DFT results

ZrCu2Cd [Fm-3m, #225] by linear response in r2SCAN → electron-phonon coupling constant λ 0.25
ScZrTcRu [F-43m] by linear response in PBEsol → electron-phonon coupling constant λ 0.57
TiCuAl2 [P4/mmm] by linear response in r2SCAN → electron-phonon coupling constant λ 0.192
Y2Zr2N3 [C2/m, #12] by linear response in r2SCAN → electron-phonon coupling constant λ 0.39
HoCd2 [P6/mmm] by linear response in r2SCAN → electron-phonon coupling constant λ 0.64
Zr2InC MAX phase [P63/mmc] by linear response in r2SCAN → electron-phonon coupling constant λ 0.18
DyAuIn2 [I4/mmm] by linear response in r2SCAN → electron-phonon coupling constant λ 0.39
Sc4ZrN5 [I4/m, #87], spin-orbit: if heavy by linear response in r2SCAN → electron-phonon coupling constant λ 0.26